Simulation summary

LiAuPtTi (I-4m2)
functional: HSE06
N(E) within ~0.2 eV of EF: 0.500 states/eV per atom
⟨vF⟩: 6.767 10⁵ m/s

In2Lu6O (Fm-3m)
functional: PBEsol
N(E) within ~0.2 eV of EF: 0.847 states/eV per atom
Voigt–Reuss–Hill shear modulus: 43.54 GPa
isotropic Young's modulus in the Voigt–Reuss–Hill (VRH) scheme: 109.1 GPa
C11: 121.5 GPa
C12: 49.40 GPa
C44: 49.38 GPa

Co3Ru3MoTa (P4mm)
functional: rSCAN
N(E) within ~0.2 eV of EF: 0.782 states/eV per atom

Y3PdAg2 (P4/mmm), at 0.5 GPa
functional: r²SCAN+SOC
N(E) within ~0.2 eV of EF: 0.670 states/eV per atom